Calculated properties

Crystal  System  Method  Remark  Result
amorphous Si₃N₄ surface with 4.3 NH₂ nm⁻² and 4.3 NH nm⁻²  reaction C4H11O3Si* + H* → C4H10 + H2O3Si* at a full inhibitor layer of butyltrihydroxysilane (bound by Si(nBu)(OH)3 + NH2* → SiC4H11O3* + NH3; 3.4 per nm²), 1.16 nm² supercell  HSE06-D3(BJ)//r²SCAN+rVV10  r2SCAN+rVV10 missed its lab check on layers' densities and losses; its edge-sharing tetrahedra may be unusually reactive; one patch of a glass that a learned potential made; the slab has a lower form  barrier height 3.16 eV; reaction energy ΔE, products in the adsorbed state -0.19 eV; reaction energy to the separated products 0.12 eV; desorption energy of the gaseous by-product 0.30 eV
H-terminated Ge(001)-(2×1)  reaction GeH4(g) + H* → GeH3* + H2(g) (exchange with a surface group; the molecule's Ge atom gives one of its own H atoms to the leaving group, and takes the surface's) at a surface Ge atom, 2.56 nm² surface cell  HSE06-D3(BJ)//r²SCAN+rVV10  not checked against measurements; a lower path may exist  activation energy from the adsorbed state 2.15 eV; apparent barrier referenced to separated reactants 1.83 eV; reverse barrier from the adsorbed products 2.44 eV; E_a,overall incl. desorption (largest energy increase from any state to a later one) 2.15 eV
bare Cu(111)  reaction Hacac → C5H7O2* + H* (by C-H scission; Hacac = acetylacetone (enol)), 0.88 nm² cell  r²SCAN+rVV10  this method missed its lab check on barriers  activation barrier from the adsorbed state 0.88 eV; transition-state energy referenced to the reactants at infinite separation 0.07 eV
bare WC(0001), ending in W  etch step HCl(g) → Cl (on 3 W) + H (on 3 W) (HCl breaking its H-Cl bond), 0.88 nm² surface cell  r²SCAN+rVV10  not checked against measurements; no saddle was found  transition-state energy relative to the initial state of the path 0.00 eV
clean (100)-oriented TiN surface  reaction Hf(OiPr)4 → C12H27HfO4* + H* (by C-H scission, on the surface's metal atoms; Hf(OiPr)4 = tetraisopropoxohafnium), 1.78 nm² supercell  optB88-vdW//r²SCAN+rVV10  r2SCAN+rVV10 missed its lab check on barriers  activation barrier from the adsorbed state 1.85 eV; transition-state energy referenced to the reactants at infinite separation -2.00 eV
bare Pt(111) surface  reaction MoCl5 → MoCl4* + Cl* at a full inhibitor layer of (dimethylamino)trimethylsilane (bound by SiMe3(NMe2) → SiC5H14N* + ½ H2; 1.8 per nm²), less one molecule per cell,, 1.67 nm² supercell  optB88-vdW//r²SCAN+rVV10  not checked against measurements; an unconfirmed saddle; its electronic state is in doubt  activation barrier from the adsorbed state 0.11 eV
otherwise H-covered Si(110)  reaction SiH3* → SiH* + H2(g) (elimination from an adsorbed fragment; the group's H leaves with one of its own H atoms) at two bonded surface atoms (Si-SiH3 and Si-H), 1.25 nm² cell  rev-vdW-DF2//r²SCAN+rVV10  not checked against measurements; the saddle covers only part of the step  forward activation energy 1.97 eV; E_a,overall incl. desorption (largest energy increase from any state to a later one) 1.97 eV
AlN(0001), with NH2 on three in four of the top Al atoms and NH3 on the rest  reaction N-H* + Hf(NEtMe)4 → N-Hf(NEtMe)3* + HNEtMe (Hf(NEtMe)4 = tetrakis(ethylmethylamido)hafnium), 1.00 nm² cell  optB88-vdW//r²SCAN+rVV10  r2SCAN+rVV10 missed its lab check on barriers; crowded by its periodic images; the polar slab has an unscreened field  activation barrier from the adsorbed state 1.07 eV; transition-state energy referenced to the reactants at infinite separation -0.24 eV
α-cristobalite SiO2(101) with 4.9 single silanols per nm²  etch step (*O)3TiF + HF(g) → (*O)2TiF2···*OH (HF adding across the Ti-O back bond; Ti in place of the reacting Si atom), 1.63 nm² cell  rev-vdW-DF2//r²SCAN+rVV10  r2SCAN+rVV10 missed its lab check on barriers  activation energy from the adsorbed state 0.28 eV; ΔE‡ measured from the separated reactants -0.09 eV; reverse barrier 0.35 eV; overall activation energy (maximum energy increase from any state to any subsequent state) 0.28 eV
H-saturated 4H-SiC(0001)  reaction SiH2Cl2(g) + H* → SiH2Cl* + HCl(g) (exchange with a surface group; the two bonds swap partners) at a surface Si atom, 0.98 nm² surface cell  HSE06-D3(BJ)//r²SCAN+rVV10  not checked against measurements  activation energy from the adsorbed state 2.88 eV; apparent barrier referenced to separated reactants 2.56 eV; reverse barrier from the adsorbed products 1.96 eV; E_a,overall incl. desorption (largest energy increase from any state to a later one) 2.88 eV
(100)-(2×1) Si₀.₅Ge₀.₅ with one F on each dimer atom  etch step F2(g) → F (on a further Ge and a further Ge) + F (on its neighbour Si), with the surface's Ge-Ge parted (the first reaction of F2 near the Ge-Si back bond of (*Si)2GeF2; once the site has reacted with 1 F2), starting geometry around one Ge atom: Ge-F bonds of 1.72 and 1.77 Å, Ge-Si bonds of 2.39 and 2.40 Å, in a cell of 1.22 nm²  RPBE//r²SCAN+rVV10  r2SCAN+rVV10 missed its lab check on barriers; another bond may react more easily; one random arrangement of the alloy; the saddle may be that of another motion  activation energy from the adsorbed state 0.09 eV; energy of the TS referenced to the separated reactants 0.27 eV; reverse barrier 4.75 eV; overall energy barrier (largest energy rise from any state to any later state) 0.27 eV
otherwise bare GaN(10-10)  reaction CH3* + H* → CH2* + H2(g) (elimination from an adsorbed fragment; the group's H leaves with the other site's H) at two bonded surface atoms (Ga-CH3 and N-H), 1.32 nm² surface cell  RPBE//r²SCAN+rVV10  not checked against measurements  forward activation energy 4.38 eV
a-HfO₂ with a surface OH coverage of 6.7 per nm²  reaction C2F3O2* + H* → CF3COOH at a full inhibitor layer of CF3COOH (bound by CF3COOH + OH* → C2O2F3* + H2O; 4.2 per nm²), 1.19 nm² supercell  HSE06-D3(BJ)//r²SCAN+rVV10  r2SCAN+rVV10 missed its lab check on layers' densities and losses; one patch of a glass that a learned potential made  barrier height 1.59 eV; reaction energy to the separated products 1.50 eV
clean c(4×4)α-reconstructed GaAs(001) surface  reaction CBr4(g) → CBr3* + Br* (dissociative adsorption; CBr3 goes to the As atom and Br to the Ga atom) at the two atoms of one dimer (bare Ga and bare As), dimer in the middle position of its block, in-plane cell area 1.28 nm²  HSE06-D3(BJ)//r²SCAN+rVV10  r2SCAN+rVV10 missed its lab check on barriers  activation energy from the adsorbed state 0.56 eV; apparent barrier referenced to separated reactants -0.43 eV; reverse barrier 1.98 eV; overall activation energy, largest rise from any state to a later one 0.56 eV
amorphous ZrSiO4  reaction Si-O + H2O → Si-OH + H-O of one molecule with one Si-O bond, mean over 3 typical bonds  r²SCAN on r²SCAN+rVV10 geometries  barely checked against measurements; a learned potential made the glass; probably about 0.2 eV too low, to judge by coupled cluster on molecules; the search is unsure in glasses with a metal; at some sites the attacked bond doesn't fully break; includes the molecule's move from another atom, where it may react more easily; at some sites a higher saddle may lie on the way; at some sites the H passes by way of another atom  E_a (from the molecule's lowest state next to the bond) 2.18 eV
amorphous WO3 with 4.1 OH per nm² (a model of tungsten's native oxide), carrying the product of O-H* + MoO2Cl2 → O-MoO2Cl* + HCl  reaction MoO2Cl* + H2 → (MoO2Cl·H2)* (with its H-H bond parted), 1.46 nm² supercell  r²SCAN+rVV10  not checked against measurements; a spin crossing wasn't calculated; one patch of a glass that a learned potential made; the path was followed in a higher electronic state; the precursor's own reaction is doubtful  activation barrier from the adsorbed state 1.74 eV; transition-state energy referenced to the reactants at infinite separation 1.71 eV
hydroxylated m-ZrO₂(-111), bridging OH coverage 4.5 nm⁻²  reaction O-H* + MoCp2H2 → O-MoH(C5H5)2* + H2 (MoCp2H2 = bis(cyclopentadienyl)dihydridomolybdenum), 1.33 nm² supercell  ωB97M-V//r²SCAN+rVV10  r2SCAN+rVV10 missed its lab check on barriers; includes a rearrangement of the surface  activation barrier from the adsorbed state 2.21 eV
hydroxyl-terminated hexagonal La₂O₃(0001) with a surface OH density of 10.0 nm⁻²  reaction O-H* + ZrCp(NMe2)3 → O-Zr(C5H5)(NMe2)2* + HNMe2 (first ligand exchange), 1.20 nm² surface cell  rev-vdW-DF2//r²SCAN+rVV10  r2SCAN+rVV10 missed its lab check on barriers  activation energy from the adsorbed state 0.28 eV; apparent barrier referenced to separated reactants -0.84 eV; reverse barrier from the adsorbed products 0.73 eV; E_a,overall incl. desorption (largest energy increase from any state to a later one) 0.44 eV
a-Si₂N₂O with NH₂, OH and NH surface densities of 1.7, 3.4 and 3.4 nm⁻²  reaction N-H* + PH2(tBu) → N-PH2* + isobutane (PH2(tBu) = (tert-butyl)phosphine), 1.18 nm² supercell  rev-vdW-DF2//r²SCAN+rVV10  r2SCAN+rVV10 missed its lab check on barriers; its edge-sharing tetrahedra may be unusually reactive; one patch of a glass that a learned potential made; the slab has a lower form  activation barrier from the adsorbed state 3.00 eV; transition-state energy referenced to the reactants at infinite separation 2.52 eV
fluorinated wurtzite ZnO(0001), with 5.6 bridging F per nm²  etch step *ZnF + HCl(g) → *ZnF-Cl + H (on 1 F) (HCl splitting its H-Cl bond), at a site with one O that starts bonded to Zn at 1.94, Zn at 2.01, Zn at 2.04 and Zn at 2.05 Å, 1.08 nm² cell  r²SCAN+rVV10  not checked against measurements; no saddle was found; the polar slab has an unscreened field  activation energy barrier with the start of the path taken as zero 0.00 eV
bare InP (001) slab with a mixed-dimer 2×4 reconstruction  reaction AsH3(g) → AsH2* + H* (dissociative adsorption; AsH2 goes to the In atom and H to the P atom) at the two atoms of one dimer (bare In and bare P), 2.77 nm² surface cell  HSE06-D3(BJ)//r²SCAN+rVV10  r2SCAN+rVV10 missed its lab check on barriers  activation energy from the adsorbed state 0.90 eV; apparent barrier referenced to separated reactants 0.25 eV; reverse barrier 1.40 eV